Crystal & Symmetry & System & Functional & Remark & Result \\
\hline
SrMgZn2Si2 & P-3m1 & (11-20) surface, 8.4 Å film & MACE-MPA-0 (machine-learned potential) & - & surface energy per unit area 0.76 J/m^2 \\
cubic AgGa7 & No. 225 & neutral silver-on-gallium antisite defect (next to 2 Ag and 10 Ga), 32-atom supercell, Ga-rich conditions & SOGGA & doubtful: it includes the strain energy of another functional's geometry & defect formation energy -0.11 eV \\
orthorhombic Fe5Sb3As & No. 44 & - & DFT-PBEsol & - & net spin moment 0.80 μB per atom \\
orthorhombic EuBrI & No. 62 & neutral iodine monovacancy, 24-atom simulation cell, with respect to the elemental phases & DFT-PBEsol & - & defect formation energy 3.50 eV \\
tetragonal LaYPd5Ga2 & No. 123 & neutral palladium self-interstitial, 36-atom simulation cell & DFT (r2SCAN) & - & density of electronic states g(E) within roughly 0.4 eV on either side of the Fermi level 0.442 states/eV per atom \\
triclinic CaTiPbO5 & No. 2 & - & DFT (r2SCAN) & doubtful: the cell and its end members may not have kept one structure & energy relative to the composition-weighted average of CaTi2O5 and CaPb2O5 in their P-1 forms 48.67 meV per atom \\
tetragonal ScMnPd6 & No. 123 & copper at the manganese position, 1 out of 4 & DFT-PBEsol & - & density of electronic states g(E) within roughly 0.4 eV on either side of the Fermi level 0.854 states/eV per atom; DOS spin polarization near E_F 2.44 %; total spin moment m_s of the cell 12.48 μB; largest on-site spin moment 3.849 μB \\
SrNi2Si2N & I4/mmm & (100) surface, 9.5 Å film & DFT (r2SCAN) & - & density of electronic states g(E) within roughly 0.2 eV on either side of the Fermi level 0.455 states/eV per atom \\
tetragonal ordered Sc0.25Ga0.5Al0.25N & No. 115 & neutral gallium monovacancy, 32-atom simulation cell & AM05 & doubtful: the cell, or its vacuum, may be too small for this result & total spin moment m_s of the cell 1 μB; largest on-site spin moment 0.410 μB \\
tetragonal CaC4O4 & No. 141 & - & GLLB-SC & - & calculated energy gap 6.62 eV \\
tetragonal NbWCr2 & No. 123 & neutral chromium monovacancy, 32-atom simulation cell & DFT (r2SCAN) & - & density of electronic states g(E) within roughly 0.4 eV on either side of the Fermi level 0.705 states/eV per atom \\
rhombohedral CdSn3Se4 & No. 166 & neutral cadmium-on-tin antisite defect (site 2 of 2), 32-atom simulation cell, with respect to the elemental phases & LAK & doubtful: it includes the strain energy of another functional's geometry & defect formation energy -0.83 eV \\
monoclinic Au5Ag4In3 & No. 8 & neutral indium monovacancy (next to 3 Ag, 3 Au and 6 In), 36-atom simulation cell, with respect to the elemental phases & hybrid DFT (HSE06) & doubtful: it includes the strain energy of another functional's geometry & defect formation energy 0.63 eV \\
rhombohedral Hf3Ta3Zr2V & No. 146 & - & DFT-PBEsol & - & reflectivity at 589 nm 57.80 %; real part of the complex refractive index at 589 nm 2.484; real part of the complex refractive index at 193 nm 1.163; extinction coefficient κ (λ = 193 nm) 2.571 \\
monoclinic Cu5Si10Ge2P13 & No. 8 & pair in the far arrangement & DFT-PBEsol & - & defect pairing energy (negative when pairing is favourable) -0.323 eV \\
keatite (SiO2) & - & selenium at the silicon position (site 1 of 2), 1 out of 12 & DFT (r2SCAN) & - & substitutional energy 8.47 eV \\